Calculated properties

crystal  system  method  remark  dissolution energy per atom from gaseous Cl₂ at the most stable site [eV]
an extra Cl atom in amorphous Mo2C  in one cell, at the most stable site, with nearby atoms Mo 2.34, Mo 2.38, Mo 2.38, Mo 2.45, Mo 2.95 Å away, without zero-point energy  RPBE on rescaled r²SCAN geometries  not checked against measurements; the glass itself settled at a site, which makes this unsure; a site's energy may be too low, if the glass itself settled; a most stable site has a host atom moved to another place, and a lower one may have been missed; a learned potential made the glass  1.44